- ordered In0.625Ga0.375Se (space group P3m1): r2SCAN+D3(BJ) unit-cell parameter a 3.916 angstrom, unit cell dimension c 33.23 angstrom, ρ 5.324 g/cm^3, nearest-neighbor distance averaged over all atoms 2.578 angstrom
- CsCl-type CuTi: DFT (PBE) average DOS within approximately ±0.2 eV of the Fermi level 0.770 states/eV per atom, avg. Fermi velocity vF 3.055 10⁵ m/s, spin polarization near EF -4.82 %, Voigt–Reuss–Hill shear modulus 44.43 GPa, Hill-averaged Young's modulus 119.5 GPa, c11 159.9 GPa; vs observed: CuTi (amorphous): Young's modulus = 96.7 GPa (293 K)